{"formula": "non-crystalline In–Ga–Zn oxide with [In]:[Ga]:[Zn] = 3:2:1", "case": "In atom (bonded to 5 O and 1 H; to 6 O without the defect; 2.23 Å from the defect) at an O vacancy holding two H (charge +2; as one H on metal and a hydroxyl; the missing O was bonded to 3 In and 1 Ga; nearest metals In at 2.1 Å, In at 2.2 Å, Ga at 2.4 Å, In at 2.4 Å and Ga at 3.7 Å)", "xc": "DFT-r2SCAN", "remark": "not checked against measurements; a learned potential made the glass; without the cell's charged background, about 0.2 eV higher per unit of positive charge; with the core hole its sign may differ", "initial-state In 1s core-level binding energy shift relative to the In average in the defect-free film [eV]": -0.17, "initial-state In 1s core-level binding energy shift relative to the same atom in the defect-free structure [eV]": 0.51}
{"formula": "reaction Si(CH3)(N(CH3)2)* → N(CH3)2* + SiCH3* on W(110)", "xc": "r²SCAN+rVV10//rev-vdW-DF2", "remark": "the same calculation in rev-vdW-DF2 missed its lab check", "E_TS − E_IS, with the adsorbed reactant as initial state [eV]": 0.75}